Task: estimate the PBEsol result for antiperovskite Sc3InN.
Answer: density 5.09 g/cc and DOS at EF 0.46 per eV per atom

Q: What does r2SCAN+D4 give for Hg4(OH)Cl3 in Pm?
A: The heat of formation is -0.70 eV/atom.

Task: estimate the phonons alone in r2SCAN, at 300 K result for ScBi in P63/mmc.
Answer: electron MFP at 300 K from r²SCAN 26.3 nm

Task: estimate the HSE06 result for Na2HgSn in P63/mmc.
Answer: computed VBM–CBM gap 0.00 eV

Q: What does r2SCAN+rVV10 give for KHgScSe3 in #63?
A: The ε(0) is 26.9.

Task: estimate the anisotropic Eliashberg theory in PBEsol result for YZnGe in #187.
Answer: superconducting critical temperature Tc (anisotropic Migdal–Eliashberg) 1.6 K

Q: What does r2SCAN, averaged at 300 K give for CsPb2Nb3O10 in #123?
A: The direction-averaged hole mass is 0.78 m0.

Task: estimate the r²SCAN result for MnAlSi in #107.
Answer: heat of formation -0.29 eV/atom